DFT results

We ran DFT-PBE on rhombohedral GaAl$_{4}$N$_{5}$ (R3m) and found that its G$_{Hill}$ is 116.4 GPa, its isotropic Young's modulus in the Voigt–Reuss–Hill (VRH) scheme is 289.9 GPa, its elastic modulus C$_{11}$ is 382.9 GPa and its elastic modulus C$_{12}$ is 110.4 GPa. When monoclinic YSc$_{2}$Al$_{3}$N$_{6}$ (P2/m) is calculated with PET-MAD-S 1.6 (machine-learned potential), the G$_{Hill}$ is 138.5 GPa, the isotropic Young's modulus in the Voigt–Reuss–Hill (VRH) scheme is 329.4 GPa, the highest Γ-point phonon frequency of the simulation cell is 756.4 cm-1, the isotropic Poisson ratio (VRH) is 0.189, the polycrystalline longitudinal sound velocity is 9.109 km s⁻¹ and the transverse acoustic velocity v$_{T}$ in polycrystalline form is 5.639 km s⁻¹. We ran Stillinger-Weber (force field) on Cd4Hg4SSeTe6 (#25) and found that its G$_{Hill}$ is 18.21 GPa, its isotropic Young's modulus in the Voigt–Reuss–Hill (VRH) scheme is 48.14 GPa, its highest Γ-point phonon frequency of the simulation cell is 327.4 cm-1, its Cd$_{8}$SSeTe$_{6}$–Hg$_{8}$SSeTe$_{6}$ mixing energy (Pmm2 endmembers as reference) is -1.573 meV atom⁻¹, its isotropic Poisson ratio (VRH) is 0.322 and its polycrystalline longitudinal sound velocity is 3.157 km s⁻¹. We ran SevenNet-0 (machine-learned potential) on hexagonal Lu$_{5}$Sc$_{3}$Te (P$\bar{6}$2m) and found that its G$_{Hill}$ is 13.45 GPa, its isotropic Young's modulus in the Voigt–Reuss–Hill (VRH) scheme is 37.39 GPa, its elastic modulus C$_{11}$ is 82.00 GPa, its elastic modulus C$_{12}$ is 54.21 GPa, its elastic modulus C$_{13}$ is 40.38 GPa and its elastic modulus C$_{33}$ is 78.86 GPa. When Mo4S7Se (P3m1) is calculated with SevenNet-0+D3(BJ) (machine-learned potential), the G$_{Hill}$ is 26.13 GPa, the isotropic Young's modulus in the Voigt–Reuss–Hill (VRH) scheme is 68.24 GPa, the elastic modulus C$_{11}$ is 192.2 GPa, the elastic modulus C$_{12}$ is 95.32 GPa, the elastic modulus C$_{13}$ is 12.67 GPa and the elastic modulus C$_{33}$ is 50.59 GPa. When orthorhombic Zn$_{5}$S$_{3}$SeTe (Imm2) is calculated with PET-MAD-S 1.6+D3(BJ) (machine-learned potential), the G$_{Hill}$ is 31.52 GPa and the isotropic Young's modulus in the Voigt–Reuss–Hill (VRH) scheme is 81.96 GPa. When Cu2InAlO4 (C2/m) is calculated with DFT-PBEsol, the G$_{Hill}$ is 54.09 GPa, the isotropic Young's modulus in the Voigt–Reuss–Hill (VRH) scheme is 145.2 GPa and the isotropic Poisson ratio (VRH) is 0.342. We ran DFT-PBEsol on orthorhombic SnSiO$_{4}$ (Pnc2) and found that its G$_{Hill}$ is 86.77 GPa, its isotropic Young's modulus in the Voigt–Reuss–Hill (VRH) scheme is 229.4 GPa, its highest Γ-point phonon frequency of the simulation cell is 802.3 cm-1, its isotropic Poisson ratio (VRH) is 0.322, its polycrystalline longitudinal sound velocity is 7.444 km s⁻¹ and its transverse acoustic velocity v$_{T}$ in polycrystalline form is 3.814 km s⁻¹. When La2GaAlO6 (R-3) is calculated with MACE-MPA-0 (machine-learned potential) (remark: doubtful: the cell is unstable against strain in DFT), the G$_{Hill}$ is 91.69 GPa, the isotropic Young's modulus in the Voigt–Reuss–Hill (VRH) scheme is 235.2 GPa, the elastic modulus C$_{11}$ is 312.4 GPa, the elastic modulus C$_{12}$ is 132.0 GPa, the elastic modulus C$_{13}$ is 100.4 GPa and the elastic modulus C$_{33}$ is 332.0 GPa. In the lab, Pt (Fm-3m) shows a shear modulus of 64 GPa (fcc), a Young's modulus of 168 GPa (fcc), a C11 of 347 GPa (fcc), a C12 of 251 GPa (fcc), a C44 of 76.5 GPa (fcc) and a Poisson's ratio of 0.39. When face-centered cubic Pt is calculated with DFT-r2SCAN, the G$_{Hill}$ is 55.52 GPa, the isotropic Young's modulus in the Voigt–Reuss–Hill (VRH) scheme is 156.0 GPa, the elastic modulus C$_{11}$ is 330.9 GPa, the elastic modulus C$_{12}$ is 243.4 GPa, the elastic modulus C$_{44}$ is 65.11 GPa and the isotropic Poisson ratio (VRH) is 0.405. We ran MEAM (force field) on orthorhombic MnFe$_{2}$Co (Imma) and found that its G$_{Hill}$ is 70.79 GPa, its isotropic Young's modulus in the Voigt–Reuss–Hill (VRH) scheme is 188.4 GPa, its highest Γ-point phonon frequency of the simulation cell is 306.0 cm-1, its isotropic Poisson ratio (VRH) is 0.331, its polycrystalline longitudinal sound velocity is 5.894 km s⁻¹ and its transverse acoustic velocity v$_{T}$ in polycrystalline form is 2.963 km s⁻¹. When NbW2Mo2 (Fmmm) is calculated with MACE-MPA-0 (machine-learned potential), the G$_{Hill}$ is 114.3 GPa and the isotropic Young's modulus in the Voigt–Reuss–Hill (VRH) scheme is 305.4 GPa. We ran SevenNet-0+D3(BJ) (machine-learned potential) on Bi2ScSbSe2Te4 (Pm) and found that its G$_{Hill}$ is 11.59 GPa, its isotropic Young's modulus in the Voigt–Reuss–Hill (VRH) scheme is 31.49 GPa and its isotropic Poisson ratio (VRH) is 0.359. When rhombohedral Li$_{4}$Cl$_{3}$Br (R$\bar{3}$m) is calculated with PET-OMat-S (machine-learned potential), the G$_{Hill}$ is 18.77 GPa, the isotropic Young's modulus in the Voigt–Reuss–Hill (VRH) scheme is 46.42 GPa, the elastic modulus C$_{11}$ is 57.71 GPa, the elastic modulus C$_{12}$ is 17.62 GPa, the elastic modulus C$_{13}$ is 13.32 GPa and the elastic modulus C$_{33}$ is 60.71 GPa. As measured, ScAlO3 (Pnma) has a longitudinal speed of sound of 9.25 km/s (polycrystal, bulk density 4.15 g/cm3) and a transverse speed of sound of 4.86 km/s (polycrystal, bulk density 4.15 g/cm3). As measured, ScAlO3 (perovskite, Pnma) has a shear modulus of 140 GPa (isotropic aggregate). When orthorhombic ScAlO$_{3}$ (Imma) is calculated with SevenNet-l3i5 (machine-learned potential), the G$_{Hill}$ is 80.02 GPa, the isotropic Young's modulus in the Voigt–Reuss–Hill (VRH) scheme is 211.7 GPa, the highest Γ-point phonon frequency of the simulation cell is 726.5 cm-1, the isotropic Poisson ratio (VRH) is 0.323, the polycrystalline longitudinal sound velocity is 8.659 km s⁻¹ and the transverse acoustic velocity v$_{T}$ in polycrystalline form is 4.431 km s⁻¹. When cubic Zr$_{4}$C$_{3}$N (Pm$\bar{3}$m) is calculated with MACE-MPA-0 (machine-learned potential), the G$_{Hill}$ is 189.8 GPa, the isotropic Young's modulus in the Voigt–Reuss–Hill (VRH) scheme is 461.0 GPa and the ZrN–ZrC mixing energy (Fm$\bar{3}$m endmembers as reference) is -34.45 meV atom⁻¹. When orthorhombic Al$_{3}$P$_{2}$As (C222) is calculated with DFT-PBEsol, the G$_{Hill}$ is 43.34 GPa and the isotropic Young's modulus in the Voigt–Reuss–Hill (VRH) scheme is 110.5 GPa. Measurements on Si (Fd-3m) find a shear modulus of 64.5 GPa, a Young's modulus of 165 GPa, a C11 of 166 GPa (cubic, single crystal, 298 K), a C12 of 64 GPa (cubic, single crystal, 298 K), a C44 of 79.56 GPa (cubic, single crystal) and a Poisson's ratio of 0.28 (cubic). When diamond cubic Si (Fd-3m) is calculated with DFT-PBEsol, the G$_{Hill}$ is 61.61 GPa, the isotropic Young's modulus in the Voigt–Reuss–Hill (VRH) scheme is 151.6 GPa, the elastic modulus C$_{11}$ is 156.4 GPa, the elastic modulus C$_{12}$ is 62.42 GPa, the elastic modulus C$_{44}$ is 73.84 GPa and the isotropic Poisson ratio (VRH) is 0.231. When Sr2HfNbO6 (#14) is calculated with SevenNet-0 (machine-learned potential), the G$_{Hill}$ is 57.32 GPa, the isotropic Young's modulus in the Voigt–Reuss–Hill (VRH) scheme is 152.7 GPa, the highest Γ-point phonon frequency of the simulation cell is 688.0 cm-1, the SrHfO$_{3}$–SrNbO$_{3}$ mixing energy (Pnma endmembers as reference) is 42.90 meV atom⁻¹, the isotropic Poisson ratio (VRH) is 0.332 and the polycrystalline longitudinal sound velocity is 5.890 km s⁻¹. When triclinic MgZn$_{3}$Si$_{4}$N$_{8}$ (P1) is calculated with PET-OMAD-S (machine-learned potential), the G$_{Hill}$ is 111.9 GPa, the isotropic Young's modulus in the Voigt–Reuss–Hill (VRH) scheme is 281.4 GPa, the highest Γ-point phonon frequency of the simulation cell is 922.7 cm-1, the ZnSiN$_{2}$–MgSiN$_{2}$ mixing energy (Pna21 endmembers as reference) is -1.092 meV atom⁻¹, the isotropic Poisson ratio (VRH) is 0.257 and the polycrystalline longitudinal sound velocity is 8.766 km s⁻¹. We ran EAM (force field) on Ni2Cu3 (C2/m) and found that its G$_{Hill}$ is 61.52 GPa and its isotropic Young's modulus in the Voigt–Reuss–Hill (VRH) scheme is 162.4 GPa. When tetragonal Re$_{2}$WMoO$_{12}$ (P4mm) is calculated with MACE-MPA-0 (machine-learned potential), the G$_{Hill}$ is 89.45 GPa, the isotropic Young's modulus in the Voigt–Reuss–Hill (VRH) scheme is 228.6 GPa, the elastic modulus C$_{11}$ is 312.0 GPa, the elastic modulus C$_{12}$ is 194.3 GPa, the elastic modulus C$_{13}$ is 86.09 GPa and the elastic modulus C$_{33}$ is 236.8 GPa. We ran SevenNet-0 (machine-learned potential) on rock-salt CaSe and found that its G$_{Hill}$ is 24.37 GPa, its isotropic Young's modulus in the Voigt–Reuss–Hill (VRH) scheme is 61.91 GPa, its elastic modulus C$_{11}$ is 86.02 GPa, its elastic modulus C$_{12}$ is 24.42 GPa, its elastic modulus C$_{44}$ is 20.82 GPa and its isotropic Poisson ratio (VRH) is 0.271.